Relaxed structures from a DFT study of As on Ga's site near the interface of Al2O3 on In0.5Ga0.5As(110)

They can include metastable forms and reference structures, such as a clean host or a free molecule. Learned potentials proposed many of the starting structures, and made any amorphous part.

A periodic cell (Al120As109Ga59H8In48O180, charge -1, net moment 1 μB), relaxed in HSE06:
524
Lattice="11.849 12.4576 0 -11.849 12.4576 0 0.4713 -0.3127 30.4117" pbc="T T T"
As 7.425 8.201 0.01
As 1.611 3.996 0.174
As 1.657 8.092 0.208
As -4.481 8.169 0.182
As 1.716 16.363 0.223
As -10.286 12.245 0.3
As 1.658 12.258 0.35
As 1.785 20.388 0.294
As 7.82 16.553 0.445
Ga 3.098 6.028 0.5
As -2.874 18.289 0.467
Ga 8.913 10.002 0.63
Ga -2.719 14.129 0.633
Ga 9.086 14.347 0.635
As -4.136 16.205 0.557
Ga 3.243 18.312 0.557
Ga -2.94 6.391 0.684
Ga -2.897 9.951 0.707
Ga -9.083 10.161 0.734
As -4.125 12.119 0.835
As 7.754 12.258 0.821
Ga 2.768 10.143 0.886
Ga -9.171 14.376 0.852
Ga 2.794 14.336 0.96
H -3.347 12.143 2.14
H 8.598 12.239 2.082
In 6.169 8.05 2.31
In 0.226 3.994 2.393
In 0.3 8.088 2.445
In 0.299 16.359 2.414
In 0.152 20.447 2.369
In -5.762 8.078 2.47
In 0.203 12.187 2.53
In 6.164 16.463 2.533
As -1.439 18.337 2.508
In 0.151 24.637 2.51
As -1.346 1.891 2.634
As 4.48 6.042 2.567
As -1.391 6.078 2.569
As -7.47 10.079 2.59
As -1.389 10.094 2.638
As 4.477 10.074 2.634
As -1.341 14.3 2.645
As -7.465 14.374 2.624
In -5.82 16.409 2.579
As -1.433 22.535 2.584
In -6.038 12.227 2.7
In 5.883 12.232 2.705
As 4.515 14.41 2.683
As 4.504 18.464 2.657
As 7.631 8.065 4.528
As 1.709 3.983 4.592
Ga -2.801 6.044 4.638
Ga 3.157 6.018 4.648
As -4.216 8.095 4.602
As 1.759 8.077 4.627
Ga 9.007 10.126 4.635
As -10.156 12.23 4.64
Ga -2.848 14.295 4.649
As -4.209 16.371 4.641
As 1.723 16.395 4.637
As 7.698 16.404 4.645
Ga -2.845 18.451 4.601
As 1.675 20.49 4.551
Ga -8.831 10.125 4.674
Ga 3.117 10.147 4.711
Ga -2.847 10.16 4.651
As -4.271 12.231 4.669
As 1.76 12.234 4.654
As 7.634 12.228 4.676
Ga -8.818 14.339 4.707
Ga 3.104 14.34 4.736
Ga 9.03 14.309 4.658
Ga 3.114 18.454 4.681
In 0.103 20.535 6.647
As -1.465 1.869 6.735
In 0.121 3.957 6.677
As -1.468 6.035 6.722
As 4.473 6.009 6.731
In -5.799 8.092 6.698
In 0.125 8.107 6.667
In 6.076 8.076 6.657
As -7.415 10.157 6.715
As -1.473 10.187 6.707
In 0.14 12.251 6.71
As -1.484 14.305 6.73
In -5.792 16.385 6.736
In 0.102 16.391 6.692
In 6.071 16.406 6.713
As -1.493 18.463 6.69
As 4.461 18.472 6.74
As -1.482 22.62 6.699
In 0.108 24.697 6.717
As 4.492 10.165 6.758
In -5.828 12.247 6.776
In 6.074 12.251 6.78
As -7.42 14.328 6.759
As 4.476 14.328 6.789
As 1.687 20.554 8.735
As 1.682 3.958 8.787
Ga -2.837 6.033 8.798
Ga 3.068 6.027 8.77
As -4.204 8.11 8.78
As 1.704 8.11 8.755
As 7.646 8.099 8.762
Ga -8.787 10.169 8.784
Ga -2.841 10.19 8.775
Ga 3.086 10.177 8.803
Ga 9.009 10.178 8.771
As -10.153 12.25 8.799
As -4.224 12.258 8.84
As 1.709 12.254 8.806
Ga -8.803 14.34 8.824
Ga -2.838 14.321 8.824
Ga 3.061 14.342 8.832
Ga 9.022 14.336 8.819
As -4.205 16.395 8.818
As 1.677 16.406 8.793
As 7.651 16.409 8.804
Ga -2.841 18.478 8.79
Ga 3.058 18.477 8.775
As 7.654 12.263 8.851
As 4.46 6.03 10.808
In 0.114 8.129 10.835
In 6.047 8.103 10.845
As -7.393 10.187 10.834
As -1.497 10.204 10.844
As 4.458 18.491 10.803
In 0.107 20.576 10.825
As -1.498 22.653 10.838
As -1.488 1.884 10.913
In 0.112 3.956 10.896
As -1.479 6.041 10.878
In -5.807 8.11 10.856
As 4.469 10.188 10.854
In -5.836 12.289 10.912
In 0.124 12.269 10.897
In 6.022 12.292 10.91
As -7.437 14.347 10.9
As -1.496 14.334 10.925
As 4.42 14.349 10.905
In -5.818 16.398 10.887
In 0.108 16.406 10.901
In 6.032 16.403 10.867
As -1.487 18.488 10.879
In 0.118 24.723 10.892
Ga 8.891 10.24 12.842
Ga -2.909 6.023 12.916
Ga 3.11 6.049 12.863
As 1.744 8.132 12.88
Ga -8.705 10.195 12.93
Ga -2.954 10.247 12.853
Ga 3.15 10.195 12.945
Ga -2.907 18.476 12.932
Ga 3.109 18.509 12.855
As 1.738 20.586 12.868
As 1.745 3.981 12.954
As -4.252 8.116 12.957
As 7.592 8.108 12.955
As -10.099 12.253 12.954
As -4.316 12.311 13.033
As 1.754 12.253 12.961
As 7.537 12.309 13.03
Ga -8.752 14.35 13.016
Ga -2.883 14.341 13.015
Ga 8.964 14.342 12.987
Ga 3.099 14.352 13.017
As -4.277 16.415 13.003
As 1.745 16.438 12.954
As 7.575 16.417 12.978
In -0.034 8.149 14.794
As -1.579 10.216 14.845
In -0.033 20.592 14.79
As -1.581 22.659 14.828
As -1.512 6.017 14.945
In 0.042 12.243 14.936
In 11.884 12.232 14.925
As -1.381 1.927 14.978
In 0.166 4.006 15.037
As 4.367 6.066 14.98
As -7.333 10.242 15.015
As 4.51 10.234 15.037
As -1.38 14.39 15.019
In 0.18 16.461 15.048
As -1.512 18.463 14.968
As 4.385 18.537 14.957
In -5.822 8.117 15.073
In 6.014 8.101 15.07
As -7.39 14.379 15.143
As 4.455 14.372 15.138
In -5.835 16.461 15.141
In 5.999 16.459 15.101
In -5.658 12.348 15.346
In 6.181 12.343 15.335
Ga 2.583 18.78 16.643
Ga 2.555 6.346 16.659
Ga -9.069 9.94 16.735
Ga 2.765 9.952 16.758
Ga 8.944 10.246 16.904
Ga -2.894 10.264 16.931
As -10.135 12.232 16.943
Ga -2.868 6.023 17.018
As 1.704 12.241 16.975
Ga -9.015 14.428 17.016
Ga 2.836 14.442 17.018
As -3.931 16.256 17.007
As 7.897 16.276 16.957
As 1.1 20.651 17.046
As 1.074 8.212 17.064
Ga -2.851 18.459 17.065
As -4.258 8.085 17.205
As 7.587 8.057 17.192
As 1.47 4.165 17.312
Ga 9.55 14.216 17.279
As 1.493 16.622 17.308
As -4.035 12.411 17.429
As 7.805 12.398 17.413
Ga -2.23 14.209 17.363
H -8.334 9.519 18.178
H 3.484 9.525 18.21
H 7.098 16.341 18.238
O 3.578 19.15 18.233
O 3.546 6.702 18.252
O -1.493 10.068 18.32
H -4.729 16.341 18.292
O -1.499 22.492 18.266
O -1.124 2.846 18.433
O -1.054 15.359 18.488
O -1.902 5.59 18.816
O -8.446 13.972 18.907
O 3.417 13.978 18.916
O -1.903 18.055 18.88
Al -0.568 4.449 19.041
O -1.351 13.027 19.006
O 10.482 12.972 18.99
O -6.872 16.623 19.119
O 5.01 16.623 19.121
Al -0.847 11.426 19.235
Al 11.005 11.381 19.192
Al -0.523 16.971 19.154
Al -9.737 12.64 19.297
Al 2.122 12.668 19.327
Al 3.873 20.503 19.348
Al 3.819 5.423 19.402
Al 3.848 8.052 19.371
Al 3.857 17.884 19.393
Al 7.056 8.523 19.635
O -6.572 9.144 19.558
O 5.255 9.146 19.577
Al -4.775 8.543 19.663
O 8.065 9.952 19.67
Al -2.102 21.632 19.715
O 0.812 23.701 19.735
Al -2.088 9.201 19.765
O -3.763 9.968 19.767
O 0.805 11.274 19.793
Al -0.706 1.863 19.928
O -3.052 7.749 19.856
O -3.075 20.194 19.887
Al -0.683 14.367 19.981
Al -7.838 15.249 19.976
Al 4.034 15.26 19.973
O -5.545 11.665 20.1
O 6.288 11.664 20.078
O 1.094 1.431 20.233
O 2.785 4.207 20.201
Al -2.842 6.114 20.228
O -8.605 11.301 20.18
O 3.244 11.324 20.21
O 2.809 16.675 20.186
O 2.278 20.868 20.245
O 2.277 8.446 20.301
O 1.117 13.916 20.275
O 0.669 18.193 20.321
Al -2.848 18.566 20.298
O 0.702 5.801 20.407
O 4.542 6.699 20.416
Al -6.933 10.68 20.356
Al 4.906 10.684 20.381
O -5.918 14.856 20.424
O 5.95 14.861 20.43
Al -5.616 16.575 20.379
Al 6.254 16.584 20.394
O 4.586 19.164 20.396
O -4.485 5.483 20.499
Al 1.914 10.175 20.544
O -4.507 17.931 20.533
Al 1.911 22.596 20.493
O -0.549 21.095 20.603
O -0.936 3.675 20.697
O -0.563 8.633 20.703
O 10.082 10.809 20.746
Al 8.108 11.282 20.748
O -1.743 10.852 20.798
Al -5.523 13.233 20.78
Al 6.315 13.23 20.773
O -0.947 16.123 20.778
Al 0.767 19.91 20.796
Al 0.796 7.485 20.887
Al -3.734 11.285 20.866
O 8.049 13.074 21.1
O -3.798 13.083 21.156
O 6.727 8.034 21.407
O -5.091 8.064 21.44
Al 1.657 4.723 21.459
Al 1.685 17.193 21.451
Al 5.895 6.446 21.556
Al -5.938 6.473 21.569
O -1.171 13.701 21.685
O 10.654 13.732 21.654
O -8.325 14.715 21.66
O 3.563 14.73 21.66
Al 1.833 1.893 21.753
O -2.014 6.025 21.843
Al 1.876 14.378 21.79
O -6.468 17.093 21.854
O 5.433 17.11 21.872
O -2.018 18.458 21.91
Al -0.641 10.045 22.005
O -6.667 12.961 22.04
Al -0.647 22.451 21.95
O -6.85 10.247 22.099
O 5.002 10.256 22.132
O 5.212 12.948 22.062
O 1.21 22.493 22.111
Al -1.643 4.293 22.205
O 1.218 10.043 22.165
Al 9.005 13.968 22.218
Al -2.814 13.939 22.276
Al -1.645 16.732 22.298
O 7.772 10.576 22.386
O 1.113 3.306 22.471
O -4.069 10.635 22.507
O 1.16 15.799 22.498
Al 6.49 9.33 22.567
Al -5.345 9.375 22.611
O 8.737 15.698 22.594
O 2.675 18.015 22.634
O 0.582 19.594 22.576
O 2.607 5.532 22.701
O 0.567 7.174 22.706
O -3.101 15.658 22.662
O -10.453 13.067 22.92
O 1.478 13.062 22.933
Al -1.223 7.253 22.983
Al -0.308 12.959 23.026
Al 11.447 12.954 23.025
Al -7.036 14.517 22.981
Al 4.816 14.52 22.991
O 5.173 6.688 23.139
O 5.185 19.167 23.143
Al -1.154 19.63 23.088
O -1.415 8.981 23.205
O 11.031 11.314 23.249
Al -7.128 11.678 23.173
Al 4.76 11.685 23.242
O -1.359 21.379 23.192
Al 4.302 5.126 23.302
O -0.763 11.341 23.33
Al 4.33 17.6 23.324
O -0.729 4.48 23.686
Al 1.967 9.751 23.738
O 8.945 12.997 23.695
Al 1.971 22.202 23.675
O 2.886 8.265 23.84
O -2.847 13.021 23.792
O -0.744 16.9 23.778
O 2.881 20.727 23.777
Al 1.955 6.71 23.902
Al 7.964 11.489 23.935
O -5.424 14.473 23.887
O 6.447 14.51 23.862
Al 1.946 19.146 23.851
O -7.567 15.972 24.017
O 4.295 15.979 24.029
O -8.644 10.997 24.068
O 3.226 10.962 24.135
O -5.687 11.736 24.15
Al 7.577 15.853 24.101
Al 0.445 3.099 24.25
O -5.73 8.808 24.213
O 6.172 8.784 24.189
Al -3.944 11.59 24.158
O 6.263 11.775 24.175
O -7.781 13.295 24.15
O 4.11 13.268 24.154
Al -4.257 15.776 24.164
O -0.674 1.653 24.328
O -0.537 14.13 24.32
Al 0.521 15.63 24.309
Al 4.531 7.733 24.387
Al -9.527 13.161 24.433
Al 4.489 20.189 24.384
Al 2.367 13.17 24.483
O -1.76 6.785 24.593
Al -1.146 10.14 24.625
Al -1.106 22.58 24.576
O -4.905 17.232 24.722
O 6.883 17.282 24.668
O -1.754 19.22 24.69
O 2.047 2.371 24.91
O 3.595 6.108 24.887
O 0.69 9.775 24.928
O 8.893 10.392 24.927
O 2.103 14.839 24.927
O 3.589 18.586 24.884
O 0.723 22.313 24.873
O -2.983 10.366 24.993
O 0.887 18.807 25.148
Al -0.637 5.428 25.227
Al 9.501 13.847 25.204
Al -2.099 13.914 25.177
Al -5.997 13.118 25.288
Al 5.972 13.213 25.255
O 8.809 15.481 25.334
O 0.892 6.48 25.373
O -3.007 15.407 25.394
Al -0.562 17.891 25.369
Al -8.162 15.354 25.546
Al 3.706 15.424 25.594
O 0.216 3.935 25.814
Al -5.355 8.548 25.923
Al 6.576 8.545 25.908
Al -8.515 11.161 25.883
O -4.293 12.78 25.901
O 7.697 13.033 25.927
O 0.206 16.33 25.93
Al 3.326 11.13 25.96
O -9.769 12.405 25.985
O 2.065 12.371 26.012
O -4.379 7.059 26.089
Al -2.63 7.074 26.124
O -7.094 8.247 26.119
O 4.832 8.236 26.106
O -4.305 19.519 26.142
Al -2.544 19.521 26.241
O -6.934 11.607 26.311
O 4.935 11.564 26.292
O -6.903 14.334 26.344
O 4.983 14.353 26.334
Al -4.989 17.825 26.338
Al 6.738 17.834 26.299
O -1.083 10.368 26.423
O -1.051 22.851 26.356
Al 3.786 5.705 26.617
Al 3.611 18.241 26.649
O 2.982 4.088 26.704
O -1.673 5.713 26.726
Al 8.996 10.198 26.738
Al 0.718 22.546 26.719
O 2.532 9.802 26.806
Al 0.662 10.008 26.772
Al -2.901 10.131 26.792
O 10.08 13.974 26.848
O 2.947 16.554 26.756
O 2.568 22.343 26.755
O -4.764 9.858 26.939
O 7.15 9.895 26.886
O -1.709 13.814 26.85
O -1.643 18.157 26.898
O 5.235 17.994 27.025
O 5.362 5.518 27.08
Al 1.183 6.887 27.12
Al 8.938 15.606 27.137
Al 1.311 3.765 27.185
Al -2.85 15.6 27.178
O -2.424 8.403 27.257
Al 1.291 16.222 27.313
O -2.363 20.944 27.263
O 2.897 7.051 27.406
Al 3.746 8.647 27.478
O 7.647 16.831 27.487
Al 3.663 21.124 27.477
O 0.307 8.336 27.575
Al -3.987 12.8 27.64
O -4.136 16.815 27.555
O 2.816 19.544 27.61
Al -6.139 10.799 27.693
Al 5.768 10.801 27.659
Al -10.101 12.917 27.726
Al 7.9 12.882 27.683
O 0.522 21.08 27.711
O 0.926 2.096 27.766
Al 1.762 12.851 27.785
O 0.953 14.48 27.844
O 0.741 5.337 27.922
O 0.522 11.518 27.942
O 9.077 11.578 27.917
O 0.481 24.113 27.881
O -2.826 11.494 27.975
Al -6.932 13.721 28.085
Al 4.935 13.716 28.07
Al -0.779 1.97 28.205
Al -0.763 14.339 28.225
O -3.83 14.45 28.154
O 8.031 14.518 28.248
O 0.791 17.677 28.21
O -1.488 3.6 28.29
Al -0.998 5.282 28.306
O -5.609 12.385 28.32
O 6.282 12.4 28.276
O 3.385 13.02 28.273
O -8.515 13.111 28.308
O -1.449 15.966 28.295
O 4.757 9.642 28.444
O -7.177 9.659 28.481
Al 1.168 19.501 28.458
Al -1.065 21.008 28.489
Al -1.197 8.285 28.58
Al -1.008 17.753 28.586
Al -1.142 11.49 28.696
Al 10.723 11.63 28.722
Al -4.894 15.74 28.846
Al 6.925 15.812 28.861
O -6.434 15.062 29.026
O 5.415 15.055 29.03
O -0.625 19.449 29.107
O -1.338 6.65 29.326
O -1.286 9.835 29.45
O -1.156 13.154 29.473
O 10.686 13.29 29.477
O -1.266 22.469 29.472
H 4.622 5.714 29.745
H 4.776 18.07 29.815
